* the reaction CH2CHNH2* → CHCHNH2* + H* on Al-terminated NiAl(100): r²SCAN+rVV10//rev-vdW-DF2 (remark: not checked against measurements) energy change of the surface reaction, each species adsorbed on its own -0.22 eV
* pentatitanium trisilicide (Ti5Si3) (P6_3/mcm, #193), H at a vacancy trap on the Ti sublattice, preferred of the inequivalent Ti sites, H surrounded by 5 Ti, including vacancy formation, chemical potentials from H2 gas for H and pure Ti for Ti: PBEsol on rescaled r²SCAN geometries (remark: not checked against measurements; a site further from the vacancy may bind it more) solution energy without ZPE correction 2.71 eV, impurity solution energy after r2SCAN zero-point correction 2.73 eV
* atomic nitrogen incorporated interstitially just below the Si-terminated (111) facet of NiSi2, N coverage 5.9 atoms/nm² (3 per cell), most weakly bound atom at its most stable subsurface site within 2.58 Å of the surface, the rest staying adsorbed: r²SCAN+rVV10 on rescaled rev-vdW-DF2 geometries (remark: the same calculation in rev-vdW-DF2 missed its lab check on pure metals; the layer reconstructs the surface, and other reconstructions may be lower) ΔE relative to on-surface N 0.27 eV
* bilayer of α-In2Se3-type In2Te3 (fourfold side up) on α-In2Se3-type In2Te3 (fourfold side down) in AbBcA BcAaB stacking, sites labeled bottom to top, uppercase for anions and lowercase for cations: r²SCAN+rVV10 (remark: not checked against measurements; a layer's own planes slip at some shifts, so it may keep its form only by symmetry) VBM vs. upper vacuum level (at 0.33 of Γ→M) -4.740 eV, proportion of the valence-band-edge state localised in layer 1 from the bottom 50 %, proportion of the valence-band-edge state localised in layer 2 from the bottom 50 %, conduction band edge at Γ with respect to the vacuum level above the slab -3.915 eV, layer 1 character of the conduction-band minimum (bottom layer = 1) 50 %, layer 2 character of the conduction-band minimum (bottom layer = 1) 50 %
* amorphous indium-zinc oxide (1:2 In:Zn), Zn atom (with a share of the trapped electrons; neighbours O at 1.92 and 1.98 Å; nearest metal Zn at 2.40 Å; 2.07 Å from the defect) at an O vacancy holding one H (charge -1; as H on metal; the missing O was bonded to 1 In and 3 Zn; nearest metals Zn at 1.9 Å, Zn at 2.1 Å, In at 2.3 Å, Zn at 2.4 Å and Zn at 2.8 Å): r²SCAN ΔSCF (remark: not checked against measurements; a learned potential made the glass; it may ionize in a larger cell; metals trap two of the electrons, and in HSE06 such forms are almost never as stable as charge +1; without the cell's charged background, about 0.2 eV higher per unit of positive charge) Zn 2p core-level binding energy shift relative to the Zn average in the defect-free film -0.05 eV
* formation of solid Mo5Si3 via 5 Mo(N(CH3)2)4(g) + 3 SiH3CH3(g) → Mo5Si3(s) + 20 CH3NCH2(g) + 13 H2(g) + 3 CH4(g): ωB97M-V with measured sublimation enthalpies and rev-vdW-DF2's formation energy of the solid (remark: this method missed its lab check) enthalpy of reaction at 298 K 5.36 eV
* a-InGaZnO (In:Ga:Zn = 3:1:1), In atom (bonded to 6 O; to 5 O without the defect; 2.75 Å from the defect) at interstitial H (charge -1; as a hydroxyl; nearest metals Ga at 2.6 Å, Ga at 2.7 Å, In at 2.7 Å, In at 2.8 Å and In at 3.2 Å): r2SCAN (remark: such values missed their lab check, which had only other elements; a learned potential made the glass; metals trap two of the electrons, and in HSE06 such forms are almost never as stable as charge +1) C_Q (e²qQ/h) of ¹¹⁵In -145 MHz, asymmetry parameter η of the electric field gradient tensor 0.43
* a-InGaZnO (In:Ga:Zn = 2:1:1), O atom (bonded to 1 In, 1 Ga and 2 Zn; 3.08 Å from the defect) at an O vacancy with one H 2.9 Å away (charge -1; as H on metal; the missing O was bonded to 2 In, 1 Ga and 1 Zn; the metals nearest to the vacant site are Ga at 1.6 Å, In at 1.9 Å, Zn at 2.3 Å, In at 2.3 Å and Zn at 3.0 Å): LAK on r²SCAN geometries (remark: such values missed their lab check; a learned potential made the glass; it may ionize in a larger cell; metals trap two of the electrons, and in HSE06 such forms are almost never as stable as charge +1) nuclear quadrupole coupling constant C_Q of ¹⁷O 2.48 MHz
* monoclinic hafnium dioxide, H interstitial paired with a Ti-for-Hf substitution, N↑ − N↓ equivalent to 1 μB at q = 0 and 0 μB at q = -1, higher-lying local minimum at q = 0: r2SCAN (remark: one charge is never the lowest (negative U); the host also self-traps holes; such energies were too low in their lab check) vertical PL energy, valence band hole captured by the defect at q = -1 0.57 eV
* Ge(100)-(2×1) slab with one H per dimer atom, after 1.6 HCl molecules per nm² are adsorbed, cell area 1.28 nm²: r²SCAN+rVV10 (remark: a rebuilt layer, which a real surface needn't reach) mean net atomic charge (Bader) before modification, surface Ge that gains 1 added Cl neighbors 0.31 e, mean Bader charge of surface Ge bonded to 1 added Cl, after modification 0.47 e, mean Ge–Ge back-bond length before modification, for back bonds that stay intact, surface Ge bonded to 1 of the added Cl 2.463 angstrom, ⟨d(Ge–Ge)⟩ of the intact back bonds after modification for surface Ge bonded to 1 of the added Cl atoms 2.476 angstrom
* amorphous In2O3, O atom (neighbours In at 2.15 Å (which has 5 O), In at 2.16 Å (6 O), In at 2.18 Å (6 O), In at 2.42 Å (5 O); 2.75 Å from the defect) at an O vacancy (charge 0; the missing O was bonded to 4 In; nearest metals In at 1.8 Å, In at 1.9 Å, In at 2.2 Å, In at 2.9 Å and In at 3.5 Å): HSE06 on r²SCAN geometries (remark: such values missed their lab check; a learned potential made the glass; it may ionize in a larger cell) nuclear quadrupole coupling constant C_Q of ¹⁷O -2.63 MHz, asymmetry parameter η of the electric field gradient tensor 0.56
* α-In2Se3-type AlInSe3 QL, atomic order Se-Al-Se-In-Se (bottom first), polarization-flipped form with the fourfold metal on top, at the lattice of the polar form with the fourfold metal at the bottom: PBEsol (remark: not checked against measurements) E − E_polar 16.20 meV per 5-atom cell, electrostatic potential step ΔV (upper minus lower vacuum) 1.442 V